First-principles data

Calculations on rhombohedral potassium cyanide [R3m] (under an applied pressure of 20 GPa) with HSE06 hybrid DFT yield a calculated lowest direct bandgap of 6.912 eV and a directionally averaged hole effective mass (harmonic mean) of 2.515 m_0.
Calculations on Au4Cu3In [I4/mmm] with PET-OMAD-S (machine-learned potential) yield a ΔE_f of -0.1 eV/atom.
With HSE06 hybrid DFT, we obtain for rhombohedral PbLa2SrO6 [R-3] an elastic modulus C33 of 127.1 GPa, an elastic modulus C44 of 34.56 GPa, an isotropic Poisson ratio (VRH) of 0.281, a longitudinal acoustic velocity (polycrystalline average) of 4.723 km s⁻¹, a speed of sound (shear waves, polycrystal) of 2.606 km s⁻¹ and a θ_D from the mean sound velocity of 338.6 K.
With r2SCAN meta-GGA, we obtain for rhombohedral InCdPS [R3m] a bulk elastic modulus of 65 GPa.
With rMS-RPBEl, we obtain for trigonal In2Sn2Te5 [P-3m1] (ordered P-3m1 structure with 0% unlike-atom pairs) (remark: doubtful: it includes the strain energy of another functional's geometry) a ΔE_f of -0.3 eV/atom.
Calculations on trigonal Nb2SrSe6 [P-31m] with rSCAN yield a ΔE_f of -1.1 eV/atom.
Calculations on monoclinic V2CaSe4 [C2/m] with r2SCAN meta-GGA yield a mean atomic volume of 23 A^3/atom.
Calculations on monoclinic ReTa4Se10 [Cm] with HSE06 hybrid DFT yield an electronic density of states near the Fermi level (within about 0.4 eV) of 0.308 states/eV per atom.
Calculations on Rb2UBr6 [Fm-3m] with HSE06+SOC yield a maximum local spin moment of 1.566 Bohr magnetons and a maximum absolute local orbital moment of 3.659 Bohr magnetons.
Calculations on Ag2ScGaS4 [I-42m] with evGW0@r2SCAN yield a calculated lowest direct bandgap of 2.961 eV.
With DFT-LDA, we obtain for a free-standing 2D crystal of GeGa2Se4 an electronic density of states near the Fermi level (within about 0.2 eV) of 0.182 states/eV per atom.
With rev-vdW-DF2, we obtain for trigonal VTi3S3Se5 [P3m1] a total magnetic moment per atom of 0.1 μ_B/atom.